Calculated properties

Calculations on neutral V_{O} (4-fold site) in MgPb3O4 (P4mm) (pure-element reservoirs, 32-atom supercell) with LDA (remark: doubtful: it includes the strain energy of another functional's geometry) yield a defect formation enthalpy ΔHf of 3.88 eV.
With r2SCAN, we obtain for neutral V_{N} in zinc blende gallium mononitride (F-43m) (32-atom cell, N-rich growth conditions) a defect formation enthalpy ΔHf of 4.38 eV.
Calculations on a neutral Ti vacancy (11-fold site) in Ti6BSi2 (P-62m) (27-atom cell, from the pure elements) with LDA (remark: doubtful: it includes the strain energy of another functional's geometry) yield a defect formation enthalpy ΔHf of 4.05 eV.
With rVV10, we obtain for a neutral Te vacancy (site 6 of 6) in SnGe2Sb6S3Te9 (Cm) (42-atom cell, from the pure elements) a defect formation enthalpy ΔHf of 1.69 eV.
With PBE, we obtain for a neutral Zr vacancy in HfZrC2 (P4/mmm) (32-atom cell, from the pure elements) a defect formation enthalpy ΔHf of 8.88 eV.
With r2SCAN, we obtain for neutral N_{i} in ZrNbN2 (P-6m2) (pure-element reservoirs, 36-atom supercell) (remark: doubtful: it includes the strain energy of another functional's geometry) a defect formation enthalpy ΔHf of 3.86 eV.
Calculations on neutral V_{Ta} in ZrTaB2 (R-3m) (pure-element reservoirs, 28-atom supercell) with PBE yield a defect formation enthalpy ΔHf of 7.26 eV.
Calculations on neutral V_{Fe} in zuktamrurite (iron diphosphide) (24-atom cell, P-rich growth conditions) with PBE yield a defect formation enthalpy ΔHf of 1.95 eV.
With MACE-MPA-0 (machine-learned potential), we obtain for a neutral Li interstitial in zinc-blende SiGe (F-43m) (54-atom cell, Si-rich) a defect formation enthalpy ΔHf of 0.16 eV.
Calculations on neutral V_{Ru} in RuAl2 (Fddd) (24-atom cell, Al-rich growth conditions) with r2SCAN yield a defect formation enthalpy ΔHf of 1.52 eV.
Calculations on a neutral Ti-on-As antisite in BaTi2As2O (P4/mmm) (24-atom cell, from the pure elements) with PBEsol (remark: doubtful: it includes the strain energy of another functional's geometry) yield a defect formation enthalpy ΔHf of 4.58 eV.
Calculations on neutral Se_{W} in ordered W0.5Mo0.5Se2 (P-6m2) (pure-element reservoirs, 24-atom supercell) with PBE (remark: doubtful: it includes the strain energy of another functional's geometry) yield a defect formation enthalpy ΔHf of 5.12 eV.
With PET-OMat-S (machine-learned potential), we obtain for neutral V_{Ti} in HfTi2N3 (P-3m1) (pure-element reservoirs, 24-atom supercell) a defect formation enthalpy ΔHf of 3.03 eV.
Calculations on neutral V_{Ta} (site 1 of 2) in ordered TaW0.5Mo0.5C2 (Amm2) (pure-element reservoirs, 24-atom supercell) with r2SCAN yield a defect formation enthalpy ΔHf of 4.84 eV.
Calculations on a neutral La vacancy (next to 2 Au, 8 Pt and 8 Si) in La2Pt3AuSi4 (C2) (30-atom cell, from the pure elements) with PBEsol yield a defect formation enthalpy ΔHf of 4.85 eV.
With MACE-MPA-0 (machine-learned potential), we obtain for a neutral Se vacancy (site 6 of 6) in CdHgSe2 (P1) (24-atom cell, from the pure elements) a defect formation enthalpy ΔHf of 1.79 eV.
With MACE-MPA-0 (machine-learned potential), we obtain for a neutral Cl-on-Br antisite in K3Cl2Br (P-3m1) (36-atom cell, from the pure elements) a defect formation enthalpy ΔHf of -0.36 eV.
With MACE-MPA-0+D3(BJ) (machine-learned potential), we obtain for neutral V_{Ga} (site 1 of 2) in γ-gallium monoselenide (R3m) (in-plane strain: +2% biaxial, plane: (0001), cell size: 28 atoms, μ_Se at the Se-rich limit) a defect formation enthalpy ΔHf of 1.11 eV.
Calculations on neutral V_{Se} (3-fold site) in rhombohedral diantimony triselenide (35-atom cell, Sb-rich growth conditions) with PBE+D3(BJ) yield a defect formation enthalpy ΔHf of 1.18 eV.
With PBE, we obtain for neutral V_{N} in lithium zinc nitride (F-43m) (pure-element reservoirs, 48-atom supercell) a defect formation enthalpy ΔHf of 2.51 eV.
With LDA, we obtain for neutral V_{P} (site 1 of 4) in ordered AlP0.8As0.2 (R3m) (pure-element reservoirs, 30-atom supercell) (remark: doubtful: it includes the strain energy of another functional's geometry) a defect formation enthalpy ΔHf of 4.44 eV.
With PBEsol, we obtain for a neutral Mg vacancy in MgZnSi2N4 (Pc) (32-atom cell, from the pure elements) a defect formation enthalpy ΔHf of 6.44 eV.
With PET-OMat-S (machine-learned potential), we obtain for a neutral H interstitial in InGa3Al2N6 (P3m1) (36-atom cell, from the pure elements) a defect formation enthalpy ΔHf of 1.00 eV.
Calculations on neutral V_{Ga} (site 2 of 3) in In4Ga3As4Sb3 (P1) (pure-element reservoirs, 28-atom supercell) with PBEsol yield a defect formation enthalpy ΔHf of 2.38 eV.
Calculations on neutral V_{Se} in ordered Hg0.5Zn0.5S0.5Se0.5 (R3m) (pure-element reservoirs, 28-atom supercell) with PBEsol (remark: doubtful: it includes the strain energy of another functional's geometry) yield a defect formation enthalpy ΔHf of 2.24 eV.
With PBEsol, we obtain for a neutral Co-on-Ni antisite in NiCo2S4 (I41/amd) (28-atom cell, from the pure elements) (remark: doubtful: it includes the strain energy of another functional's geometry) a defect formation enthalpy ΔHf of 0.21 eV.
With LDA, we obtain for a neutral S vacancy (next to 1 Hf and 2 Sn) in HfSn3S8 (R-3m) (24-atom cell, from the pure elements) (remark: doubtful: it includes the strain energy of another functional's geometry) a defect formation enthalpy ΔHf of 1.44 eV.
With WC, we obtain for neutral V_{C} (6-fold site) in rhombohedral tetraaluminium tricarbide (49-atom cell, C-rich growth conditions) (remark: doubtful: it includes the strain energy of another functional's geometry) a defect formation enthalpy ΔHf of 3.00 eV.
With r2SCAN, we obtain for neutral Li_{i} in ordered Ge0.25Si0.75O2 (Cmmm) (pure-element reservoirs, 24-atom supercell) (remark: doubtful: it includes the strain energy of another functional's geometry) a defect formation enthalpy ΔHf of 2.81 eV.
With MACE-MPA-0 (machine-learned potential), we obtain for neutral Cd_{Te} (site 1 of 2) in Be3CdS2Te2 (R3m) (pure-element reservoirs, 32-atom supercell) a defect formation enthalpy ΔHf of 2.78 eV.
With LDA, we obtain for neutral V_{Te} (next to 3 Mo) in ordered W0.5Mo0.5Te2 (P-6m2) (pure-element reservoirs, 24-atom supercell) (remark: doubtful: it includes the strain energy of another functional's geometry) a defect formation enthalpy ΔHf of 3.23 eV.
With PBEsol, we obtain for neutral V_{N} (site 2 of 4) in TiMoN2 (P3m1) (pure-element reservoirs, 32-atom supercell) a defect formation enthalpy ΔHf of 2.23 eV.